DFT results

Compound	Case	Functional	Shortest Zn-Ru distance from the solute [Å]	Bader charge of the Zn solute [e]	Voronoi volume VV of solute Zn [Å3]
zinc at the (20-21)[1-210] symmetric tilt grain boundary in hcp ruthenium	most stable site, one solute atom per 0.72 nm²	DFT-r2SCAN	2.69	0.33	15.1